Computed values

Formula & System & Functional & Remark & Result \\
\hline
Mo-site W paired with a neighbouring Te vacancy in free-standing ML 2H-MoTe$_2$ & - & HSE & may be a broken-symmetry spin state; such sites, shapes and spins missed their lab check & μ$_{spin}$, net, at charge +1 3 μ_B \\
interstitial Pt inside the layer in free-standing monolayer 2H-MoS2 & - & HSE & the same atoms are lower as another defect; such sites, shapes and spins missed their lab check & μ$_{spin}$, net, at charge +2 0.0 μ_B; d(Pt–S) to the nearest neighbour at q = +2 2.29 angstrom; Q$_B$(Pt) at q = +2 -0.12 e; μ$_{spin}$, net, at charge +1 1 μ_B; d(Pt–S) to the nearest neighbour at q = +1 2.28 angstrom; Q$_B$(Pt) at q = +1 -0.10 e \\
P on Si's site with added H near the interface of SiO2 on Si(001) & 3.7 Å into the Si from interface 1 & HSE & one site in one model & net spin moment of the cell at charge +2 0.00 μ_B \\
a Ga vacancy near the interface of Al2O3 on GaN(0001) & 3.4 Å into the GaN from interface 1, the Ga face, (0001), of GaN against Al2O3, at a site bonded to 4 N & HSE & one site in one model; the defect moves or rebonds away from this site & net spin moment of the cell at charge +4 1 μ_B; d(N–N), shortest across the vacancy in the +4 charge state 1.31 angstrom; Hirshfeld spin population of the most spin-polarized atom, N, charge state +4 0.57 μ_B \\
single oxygen vacancy flanked by 2 N that substitute for 2 O, near the interface of amorphous HfO$_2$ on amorphous InGaZn$_4$O$_7$ & 0.6 Å from interface 1 on the amorphous InGaZn$_4$O$_7$ side & HSE & one site in one model & net spin moment of the cell at charge -1 1 μ_B; Hirshfeld spin population of the most spin-polarized atom, Ga, charge state -1 0.34 μ_B \\
O vacancy with added Cl near the interface of orthorhombic Hf0.5Zr0.5O2(100) on amorphous SiO2 & at a depth of 0.3 Å in orthorhombic Hf$_{0.5}$Zr$_{0.5}$O$_2$, measured from interface 1 & HSE & one site in one model & net spin moment of the cell at charge 0 1 μ_B; d(Cl–Hf), shortest bond of the Cl atom, q = 0 2.461 angstrom; IAO charge of the Cl atom, charge state 0 -0.26 e; Hirshfeld spin population of the most spin-polarized atom, Zr, charge state 0 0.69 μ_B \\
single oxygen vacancy flanked by 2 N that substitute for 2 O, near the interface of amorphous Al$_2$O$_3$ on amorphous In$_3$GaZn$_2$O$_8$ & 0.4 Å from interface 1 on the amorphous In$_3$GaZn$_2$O$_8$ side & HSE & one site in one model & net spin moment of the cell at charge 0 0.00 μ_B \\
interstitial H near the interface of nitrided SiO2 on 4H-SiC(11-20) & 3.8 Å deep in the amorphous SiO$_2$ measured from interface #2, number of bonds: 1 to N for charge +1 e, 1 to Si for charge -1 e & HSE & one site in one model; its depth differs with its charge & net spin moment of the cell at charge +1 0.00 μ_B; d(H–N), shortest bond of the H atom, q = +1 1.028 angstrom; IAO charge of the H atom, charge state +1 0.34 e \\
O-vacancy defect near the Al$_2$O$_3$–4H-SiC(0001) interface & 4H-SiC(000$\bar{1}$)/a-Al$_2$O$_3$, C face, interface 2, 1.8 Å into a-Al$_2$O$_3$, site coordinated by 3 Al & HSE & one site in one model & net spin moment of the cell at charge +1 1 μ_B; d(Al–Al), shortest across the vacancy in the +1 charge state 2.91 angstrom; Hirshfeld spin population of the most spin-polarized atom, Al, charge state +1 0.30 μ_B \\
Cr on W's site beside a vacancy of S in free-standing monolayer 2H-WS2 & - & HSE & such sites, shapes and spins missed their lab check & μ$_{spin}$, net, at charge -2 2 μ_B; d(Cr–S) to the nearest neighbour at q = -2 2.31 angstrom; Q$_B$(Cr) at q = -2 1.18 e \\
O vacancy plus 2 H near the a-SiO$_2$/a-InGaZnO$_4$ heterointerface, model 2 & 0.5 Å from interface 2 on the amorphous SiO$_2$ side & HSE & one site in one model & net spin moment of the cell at charge +2 0.00 μ_B \\
single oxygen vacancy flanked by 2 N that substitute for 2 O, near the interface of amorphous Al$_2$O$_3$ on amorphous InGa$_3$Zn$_2$O$_8$ & 0.3 Å from interface 1 on the amorphous InGa$_3$Zn$_2$O$_8$ side & HSE & one site in one model; the defect moves or rebonds away from this site & net spin moment of the cell at charge +4 0.00 μ_B \\